First-principles data

Within DD-r2SCAN, substitutional Pt paired with F at an interstitial site in Si-I (net spin moment: 1 μB for charge 0, 0 μB for charge -1, metastable defect configuration for charge 0) (remark: from an extrapolated curve; such barriers missed their lab check, and real ones can be far lower) is found to have a classical capture barrier from the configuration-coordinate curves (electron capture at charge 0) of 0.42 eV and a classical capture barrier from the configuration-coordinate curves (hole capture at charge -1) of 0.44 eV.